1. rutile titanium dioxide (P4₂/mnm), (Al_Ti–V_O) defect complex, charge 0, spin 1/2, about C1 symmetry, nucleus: Ti with 6 O at 1.91 to 2.01 Å, 3.54 Å from the atom with the most spin: hybrid DFT (HSE06) (remark: hardly checked against measurements for such a metal; much of the isotropic part may be the PAW potential's error; the orbital term is left out, and may be large) principal ⁴⁷Ti hyperfine value (smallest in size) -2.97 MHz, principal ⁴⁷Ti hyperfine value (middle in size) -3.26 MHz, principal ⁴⁷Ti hyperfine value (largest in size) -4.78 MHz, core-polarization part of the isotropic ⁴⁷Ti hyperfine coupling 1.38 MHz